InGaNAs (space group #156) by WC → density of electronic states g(E) within roughly 0.2 eV on either side of the Fermi level 0.102 states/eV per atom
lanthanum orthoantimonate (LaSbO₄) (space group #15) by GGA-PBEsol → bulk modulus B_0 133 GPa
BaRhIn₂, film with its surfaces parallel to the (001) planes, about 8 Å thick, with Mg for the outermost In by GGA-PBEsol → density of electronic states g(E) within roughly 0.2 eV on either side of the Fermi level 0.573 states/eV per atom
Sc3GeN (space group P4/mbm), (101) surface, 3.5 Å film by GGA-PBEsol → E_vac − E_VBM 2.82 eV
Rb₂NiSb₂, film with its surfaces parallel to the (100) planes, about 7 Å thick (on the ordered crystal's own axes), with P for the outermost Sb by HSE → E_vac − E_VBM 2.36 eV
TlSe-type InGaTe₂, substitutional Pb on the In site, 1 in 8 by GGA-PBEsol → ΔE_sub 0.13 eV
defect stannite zinc gallium selenide (space group #121), neutral vacancy on the Ga sublattice, 35-atom cell by r²SCAN (remark: doubtful: the moment doesn't fit the electron count, so bands are partly filled on this k-mesh) → net spin magnetic moment per cell 2.859 μB, maximum local spin moment 0.356 μB
silver gallium telluride (AgGaTe₂) (space group #122) by GGA-PBEsol → E_f -0.23 eV atom⁻¹; vs experimental value: formation enthalpy -119.6 kJ/mol (298 K, EMF)
CaMnIn₄Se₈ (space group #160), substitutional Ga on the In site (6-fold site), 1 in 8 by HSE (remark: doubtful: the k-mesh, or the interpolation on it, may be too coarse) → net spin magnetic moment per cell 9.969 μB
Sr2MgAg (space group Fm-3m), Cd substituting for Mg, 1 in 8 by GGA-PBEsol → ΔE_sub -0.65 eV
Cu2AgTaSSe3 (space group Cm) by r²SCAN → average nearest-neighbor distance around Ag (CN = 4) 2.638 Å, average nearest-neighbor distance around Cu (CN = 4) 2.412 Å
Nb₃Fe₇CoAl (space group #156), neutral Co on the Fe site (next to 6 Fe), 36-atom cell by r²SCAN (remark: not the ground state) → density of electronic states g(E) within roughly 0.4 eV on either side of the Fermi level 0.810 states/eV per atom, spin polarization ratio near the Fermi energy 15.41 %, net spin magnetic moment per cell 49.42 μB, maximum local spin moment 2.572 μB